DFT results

The etch step (*NH)(*O)2SiF + HF(g) + HF(g) → (*O)2SiF2···*NH2 + HF(g) (HF adding across the Si-N back bond, with a second HF as the proton's relay; NH in place of one of the site's O neighbours) on α-cristobalite SiO2(101) with 4.9 single silanols per nm² (1.63 nm² cell) was studied in rev-vdW-DF2//r²SCAN+rVV10 (remark: not checked against measurements; a better way to the gas may need less), where its desorption energy of the gaseous product equals 0.57 eV.